DFT results

formula	symmetry	system	method	remark	result
AuAl	P21/m	random distribution of gold vacancies, 12% of Au sites, equivalent to 6.0 per 100 total lattice sites, no thermal vibrations, isotropic average	r²SCAN + Kubo-Greenwood on PBEsol geometries	not checked against measurements; the perfect host distorts too; a cell changed shape, which a film might not allow	electrical resistivity in the T → 0 limit 40.2 micro-ohm cm; specific residual resistivity of the defects ρ_0/c 6.7 μΩ cm per % of sites
C-type yttrium sesquioxide	-	yttrium-site silicon (Si_Y), charge +1, on the Y site with 6 O at 2.25 to 2.33 Å, atom: O with 1 Si at 1.69 Å and 3 Y at 2.44 to 2.50 Å, 1.7 Å from the defect	DFT (r2SCAN)	-	ground-state Bader charge of O -1.59 e; Bader charge difference Δq of O (defective minus pristine crystal) -0.12 e